Task: estimate the PBE result for trigonal Ni2In3 (space group P-3m1, trigonal).
Answer: magnetic moment 0.00 μB/atom

Q: What does r2SCAN+rVV10 give for monoclinic NaPdI3 (space group P2/m, monoclinic)?
A: The formation energy is -0.64 eV/atom.

Task: estimate the r2SCAN+U result for orthorhombic RbMnGa2O5 (space group Ama2, orthorhombic).
Answer: magnetic moment 0.00 μB/atom

Q: What does r2SCAN+rVV10 give for Ag2PbCdS4 (space group Pc)?
A: The shear modulus is 11 GPa and the Young's modulus is 32 GPa.

Task: estimate the r2SCAN+U result for trigonal BaNi4O8 (space group P-3m1, trigonal).
Answer: formation energy -1.22 eV/atom

Task: estimate the HSE06 result for monoclinic RbPO3 (rubidium polyphosphate) (space group Cc, monoclinic).
Answer: computed least direct gap 6.77 eV, density 2.97 g/cm³ and energy above competing phases 5 meV/atom

Task: estimate the PBE result for orthorhombic LiSr2AlSn2 (space group Pmc21, orthorhombic).
Answer: magnetic moment 0.00 μB/atom

Q: What does r2SCAN give for orthorhombic Ca4Ni5Si10 (space group Immm, orthorhombic)?
A: The volume is 16.0 Å³/atom.

Task: estimate the r2SCAN result for monoclinic LiYSiO4 (space group P21/c, monoclinic).
Answer: formation energy -3.23 eV/atom

Q: What does PBE+U give for rhombohedral CoGe(BO3)2 (space group R-3, rhombohedral)?
A: The formation energy is -2.18 eV/atom.

Task: estimate the r2SCAN result for tetragonal PbPtBr6 (space group P42/m, tetragonal).
Answer: computed band gap 1.69 eV

Task: estimate the r2SCAN result for orthorhombic V2MnSi6 (space group C222, orthorhombic).
Answer: bulk modulus 182 GPa

In experiments on AgBiTe2 (phase not stated), the density is 8.14 g/cm³ (X-ray density).
Q: What does r2SCAN give for cubic AgBiTe2 (silver bismuth ditelluride) (space group Fd-3m, cubic) (spin-unpolarized)?
A: The density is 8.01 g/cm³ and the cohesive energy is 2.61 eV/atom.

Task: estimate the the Bethe-Salpeter equation (on r2SCAN's bands) result for monoclinic Li4H2B4O9 (space group C2, monoclinic) (gap: G0W0).
Answer: binding energy of the lowest singlet exciton by the Bethe-Salpeter equation 1.176 eV, height of the first bright exciton above the lowest singlet 0.000 meV, total oscillator strength of the first bright exciton 0.66 per nm³, best-polarised oscillator strength of the first bright exciton 2.0 per nm³ and height of the lowest singlet exciton above the lowest triplet 348.4 meV

Q: What does r2SCAN give for orthorhombic LiYS2 (space group P212121, orthorhombic)?
A: The magnetic moment is 0.00 μB/atom.

Task: estimate the HSE06 with spin-orbit coupling result for rhombohedral NaTaN2 (space group R-3m, rhombohedral).
Answer: computed band gap 2.20 eV